DFT results

| Formula | Symmetry | Theory | Computed band gap E<sub>g</sub> [eV] |
|---|---|---|---|
| SnHgAg<sub>2</sub>Se<sub>4</sub> | I-42m | DFT-HSE06 | 0.4 |